Computed values

HSE predicts that S on O's site in monoclinic HfO2 [P21/c] (on the O site with 3 Hf neighbours at a mean 2.08 Å, net spin 0 μB at charge +2 and 1 μB at charge +1) (remark: it has rearranged away from the named sites; one charge is never the lowest (negative U); such values missed their lab check) has an emission linewidth at 0 K for electron capture by the +2 charge state of 0.58 eV.